First-principles data

Task: estimate the RPBE//r²SCAN+rVV10 result for the reaction SiCl3* + H* → SiCl2* + HCl(g) (elimination from an adsorbed fragment; the group's Cl leaves with the other site's H) at neighbouring atoms of two dimers in one row (Si-SiCl3 and Si-H) on otherwise H-terminated Si(001)-(2×1) (2.36 nm² cell) (remark: not checked against measurements).
Answer: ΔE_rxn (separated products, best site found) 1.54 eV

Q: What does ωB97M-V/SMD//B3LYP-D4 with no outer waters give for aqueous [VO(H3SiO4)(OH)2] (tetrahedral, singlet, ligand bound by 1 O, protonated at O ×3; ligand, in any protonation state: silicate)?
A: The intrinsic atomic orbital (IAO) charge of the V atom is 1.52 e, the IAO charge on the H₃SiO₄ ligand is -0.40 e, the mean q_IAO per OH ligand is -0.31 e, the oxo ligand charge (IAO) is -0.50 e and the intrinsic atomic orbital (IAO) charge of the most positive hydrogen is 0.431 e.

Task: estimate the HSE06 on r²SCAN geometries result for an O atom (of a hydroxyl; neighbours Ga at 1.93 Å (which has 4 O), Ga at 2.05 Å (5 O), In at 2.57 Å (5 O); H at 0.982 Å; 0.98 Å from the defect) at interstitial H (charge +1; as a hydroxyl; nearest metals Ga at 2.3 Å, Ga at 2.5 Å, In at 3.2 Å, Ga at 3.4 Å and In at 3.5 Å) in amorphous InGaZnO₄ generated with a cooling rate of 270 K/ps (remark: such values missed their lab check; a learned potential made the glass; includes a lasting rearrangement of the glass; the sign means little, as η is near 1).
Answer: nuclear quadrupole coupling constant C_Q of ¹⁷O 5.64 MHz and electric field gradient asymmetry parameter 0.89

Q: What does harmonic transition-state theory on r²SCAN+rVV10//rev-vdW-DF2 give for the formation of Ru(CH₃C(O)CHC(CH₂)O)(acac)* and H* from Ru(acac)2* on Ru(101̄5) (acac: acetylacetonate) (remark: the same calculation in rev-vdW-DF2 missed its lab check on barriers)?
A: The lg(k_fwd/s⁻¹) at 200 °C is 10.4, the lg(k_fwd/s⁻¹) at 300 °C is 10.7, the lg(k_fwd/s⁻¹) at 400 °C is 10.9 and the 300 °C reverse rate constant per site at unit coverages, log10(k/s⁻¹) is 2.9.

Q: What does HSE06-D3(BJ)//r²SCAN+rVV10 with a CCSD(T) cluster correction give for the etch step (*O)3Zr(OH) + HCl(g) → (*O)3ZrCl + H2O(g) (HCl replacing OH; Zr in place of the reacting Si atom) on α-cristobalite SiO₂(101) slab terminated by 4.9 single Si–OH groups per nm² of surface (1.63 nm² cell) (remark: not checked against measurements; a lower adsorbed state, with the proton already passed, may exist)?
A: The adsorption energy ΔE_ads of the unreacted species (more negative = more strongly bound) is -0.35 eV.

Q: What does scalar-relativistic r²SCAN give for an isolated pair of neutral Be and I atoms (lowest electronic state found, classical scattering by the repulsive part of the potential, by centre-of-mass energy) (remark: not checked against measurements)?
A: The momentum-transfer cross section at 100 eV is 2.71 Å², the momentum-transfer cross section at 300 eV is 1.43 Å² and the momentum-transfer cross section at 1000 eV is 0.626 Å².

Q: What does HSE06-D3(BJ)//r²SCAN+rVV10 give for the reaction O-H* + MgCp2 → O-Mg(C5H5)* + CpH (first ligand exchange) on hydroxylated α-Al₂O₃(0001) with 15.3 bridging OH/nm² (1.37 nm² cell) (remark: r2SCAN+rVV10 missed its lab check on barriers; a higher saddle may lie on the way)?
A: The activation energy with respect to the adsorbed reactant is 0.95 eV, the apparent activation energy (TS relative to the separated reactants) is -0.45 eV, the reverse barrier relative to an intermediate state is 1.12 eV and the effective energy barrier including the desorption step (largest climb from any state to any later state) is 1.09 eV.

Task: estimate the r²SCAN+rVV10 result for the reaction N-H* + HfCp2Cl2 → N-Hf(C5H5)2Cl* + HCl (HfCp2Cl2 = dichlorobis(cyclopentadienyl)hafnium) at a full inhibitor layer of acetic acid (bound by AcOH + NH2* → C2H3O2* + NH3; 4.3 per nm²) on amorphous Si3N4 with 4.3 NH2 and 4.3 NH per nm² (1.16 nm² cell) (remark: not checked against measurements; a higher saddle may lie on the way; a spectator ligand has slipped on or left its metal; its edge-sharing tetrahedra may be unusually reactive; one patch of a glass that a learned potential made; the slab has a lower form).
Answer: apparent barrier (transition state vs. separated reactants) 2.75 eV, energy barrier with respect to the adsorbed state 3.67 eV and ΔE_TS, inhibited minus uninhibited surface, each at its best site 2.76 eV

Q: What does r²SCAN+rVV10 give for fluorinated rutile TiO2(110), with 5.2 terminal F and 5.2 bridging F per nm² (remark: this level lies at the slab's back; the surface is metastable, as it has a lower form; a thin slab's edges, which may be those of its other face)?
A: The valence band edge position vs. vacuum is -9.07 eV and the energy of the bottom of the conduction band, with the vacuum level as zero is -6.97 eV.

Q: What does r²SCAN on r²SCAN+rVV10 geometries give for a C atom (bonded to 3 H and N; one of 2 alike) of intact adsorbed SiMe3(NMe2) on bare TiN(100) (coverage 0.86 per nm²)?
A: The net Bader charge of the carbon atom in the ground state is 0.28 e.

Task: estimate the LC-ωPBE-D3(BJ)/SMD//B3LYP-D4 result for the aqueous cleavage of the Si-O bond of Si(OSiH3)F2-OSiH3 (a cluster model of SiO2) by HF2⁻ with NH4⁺ (3 further explicit waters, etchant at 1 mol/L, its parts already together, associative path) (remark: this method missed its lab check).
Answer: Gibbs free energy barrier at 25 °C (largest rise from the reactants or any preceding minimum) 36.9 kJ mol⁻¹ and log10 of the reaction rate per bond in 1/s from the Eyring equation at 25 °C with the preassociated etchant complex at 1 M 6.3

Q: What does B3LYP-D4/C-PCM with no outer waters give for the aqueous species C₆H₅N₃ (singlet, protonated at ring N; ligand, in any protonation state: benzotriazole)?
A: The max. harmonic vib. freq. is 3591 cm⁻¹.

Task: estimate the HSE06-D3(BJ)//r²SCAN+rVV10 result for the ligand transfer O* + Htfac → O-H* + tfac* (tfac = trifluoroacetylacetonate), which hands tfac to a top Zn atom (originally bonded to 3 O) on ZnO(101̄0) (wurtzite, P6_3mc, bare surface) (1.34 nm² cell) (remark: not checked against measurements; a higher saddle may lie on the way; a lower path may exist; the saddle covers only a later part of the step; the saddle may be that of another motion).
Answer: activation barrier relative to the initial state 0.05 eV, energy of the transition state relative to the isolated reactants -1.72 eV and effective activation energy E_a,eff (largest uphill climb from any state to a later one) 0.05 eV

Task: estimate the ωB97M-V//ωB97X-D3(BJ) result for the gas-phase dissociative ionization e⁻ + SiMe2(OSiH3) → SiMe2 + SiH3O⁺ (rearranged) + 2 e⁻ (remark: not checked against measurements).
Answer: thermochemical reaction threshold ΔE(0 K) 10.52 eV

Task: estimate the PBEsol ΔSCF on r²SCAN+rVV10 geometries result for a C atom (in CO; bonded to O, and to 3 Mo of the surface) of reacted tricarbonyl(2,3-dimethylbutadiene)ruthenium (split into C8H10O2Ru (on Mo) and CO (on Mo)) on clean (110) surface of molybdenum (coverage 0.89 per nm²) (remark: its lab check passed, but had no case like this; other products may be lower).
Answer: E_B(C 1s) (E_F = 0, calibrated to one experimental line) 285.04 eV

Task: estimate the r²SCAN+rVV10 result for one H2O molecule in amorphous Al2SiO5 (at one cell's bottleneck, in a ring of 3 Al, 4 Si and 7 O atoms, centred 1.45 Å from the nearest atom of the undisturbed glass, closest contact H to O 1.71 Å) (remark: not checked against measurements; a learned potential made the glass; for the intact gas, which may also react with the glass).
Answer: gas permeation barrier, taken as the maximum insertion energy along the easiest path through the glass with respect to the free gas 1.04 eV, migration barrier from the lowest-energy site to the highest saddle point on the most favorable path through the glass 2.09 eV and zero-point contribution to the permeation barrier 0.14 eV